Computed values

Within r2SCAN, interstitial hydrogen in amorphous InGaZnO4 quenched at 270 K/ps (mean of O bonded to 2 In and 2 Ga) (remark: a learned potential made the glass; not checked against measurements) is found to have an energy offset from the mean O site, q = +1 of 0.40 eV.